First-principles data

formula & space group & system & theory & remark & isotropic hyperfine coupling constant of ¹⁷⁷Hf [MHz] & ¹⁷⁷Hf dipolar HFC A_dip (A∥ = A_iso + 2A_dip) [MHz] \\
\hline
monoclinic HfO2 & P21/c & interstitial N, charge 0, spin 1/2, about C1 symmetry, nucleus: Hf with 7 O at 2.09 to 2.29 Å and 1 N at 2.19 Å, 2.19 Å from the atom with the most spin & PBEsol on HSE06 geometries & the isotropic part lacks core polarization & -9.37 & 0.82 \\